Computed values

According to r2SCAN on r2SCAN+rVV10 geometries, a surface Hf atom (bonded to 6 O and N, and to F of the adsorbate; 1.5 Å below the adsorbate-free surface's top heavy atom) beside intact adsorbed BF3 on aminated monoclinic HfO2(001), with 3.8 bridging NH2 and 3.8 bridging OH per nm² (coverage 0.95 per nm²) (remark: the surface is metastable, as it has a lower form) has a net Bader charge of the hafnium atom in the ground state of 2.66 e and a Bader charge on core-ionised Hf, counting the hole's positive charge of 2.79 e.